Calculated properties

VASP (PBEsol with hybrid band edges) predicts that Ge, doped with 10^18.5 cm⁻³ Ga, grown at 700 °C has a log10 of the p-type carrier density in 1/cm³ of 18.50. DFT (LDA) gives orthorhombic Ga2IrNi2 (space group Immm) a volume per atom of 12 A^3/atom. the study of a defect (r²SCAN+rVV10, against HSE06's band edges) predicts that hydrogen in an interstitial position in rhombohedral BaHgO2 (space group R-3m) has a defect formation energy (DFE) with E_F at the center of the band gap, under defect-favoring growth conditions of 1.26 eV. DFT-r2SCAN gives rhombohedral AcGaO3 (space group R-3c) a calculated band gap of 3.9 eV. r²SCAN+rVV10 gives trigonal CaCl6Mg2 (space group P-31m) a magnetic moment per atom of 0.0 μB/atom. DFT-r2SCAN gives the hexagonal CuSn3Zr5(11-22) surface (space group P63/mcm) a work function of 3.9 eV. r²SCAN+rVV10 predicts that orthorhombic KSi5Yb3 (space group Cmcm) has a volume per atom of 22 A^3/atom. r²SCAN+rVV10 gives NaScBr3F (space group Cmmm) a magnetic moment per atom of 0.0 μB/atom. DFT-r2SCAN predicts that boron in an interstitial position in L12 AgPd3 has an E_bind (single B interstitial) of 1.57 eV, an excess volume of the cell with one added B atom over the pristine cell of 7.8 Å3 and a ΔM_tot of the cell on adding one B atom of -2.61 Bohr magnetons. DFT-r2SCAN predicts that hexagonal GaGe3Hf5 (space group P63/mcm) has a volume per atom of 18 A^3/atom. GW (G0W0@r²SCAN) gives tetragonal Hg4O4Si (space group I41/a) (start: r²SCAN) a calculated band gap of 2.3 eV. VASP (PBEsol with hybrid band edges) predicts that a solid solution of 50 mol% SnSe in SnS, Na-doped at a level of 10^19 cm⁻³, after growth at 700 °C with anion share 1 has a log10 of the p-type carrier density in 1/cm³ of 19.83, a compensating charge density (log10 of the value in cm⁻³) of 15.19 and a thermodynamic supersaturation of -0.478 eV. DFT-r2SCAN predicts that MgMo2CN2 (space group P63/mmc) has a volume per atom of 10 A^3/atom. DFT-r2SCAN predicts that rock-salt magnesium sulfide (space group Fm-3m) has a shear modulus of 57 GPa and a modulus of elasticity of 139 GPa. DFT-PBE gives the orthorhombic AgCd4Te5(010) surface (space group Imm2) a surface energy per unit area of 0.2 J m-2. DFT-r2SCAN predicts that rhombohedral F6InTl (space group R-3) has an average electron effective mass of 0.55 m0. DFT-PBEsol predicts that 1 µm of Al3GaAs4, doped to 1e15 cm⁻³ has an energy relative to the phase-separated binaries of 3.2 meV/atom. r²SCAN+rVV10 gives rhombohedral GaLa2Rh3 (space group R-3m) a ρ of 9.67 g/cm³, an E_hull (compound itself excluded from the hull) of -60 meV/atom, a cohesive energy per atom of 5.69 eV atom⁻¹ and a total density of states (TDOS) at E_F of 0.38 per eV per atom. DFT-r2SCAN gives the rhombohedral Al3IrO6(0001) surface (space group R3) a surface energy per unit area of 1.7 J m-2. r²SCAN+rVV10 gives rhombohedral Mg2PtTe (space group R-3m) a volume per atom of 22 A^3/atom. DFT-r2SCAN gives Mg2Zr (space group I4/mmm) a ρ of 3.47 g/cm³, an E_hull (compound itself excluded from the hull) of 15 meV/atom and a total density of states (TDOS) at E_F of 0.34 per eV per atom. DFT-r2SCAN predicts that hydrogen in an interstitial position in tetragonal Cu2ErGa2 (space group I4/mmm) (remark: 4f moments left out) has an E_bind (single H interstitial) of -0.09 eV, an excess volume of the cell with one added H atom over the pristine cell of 2.0 Å3 and a ΔM_tot of the cell on adding one H atom of 0.00 Bohr magnetons. DFT-r2SCAN gives the (21-31) surface of RbAu5 (space group P6/mmm) a surface energy per unit area of 0.7 J m-2. DFT-r2SCAN predicts that the (0001) surface of CaLaSi (space group P63/mmc) has a surface energy per unit area of 0.7 J m-2.